DFT results

## Co5Pd3 [#187], uniaxial [0001] strain of +0.5%
MACE-MPA-0 (machine-learned potential) results
energy relative to the unstrained cell: 0.251 meV/atom
uniaxial stress, positive in tension: 1.255 GPa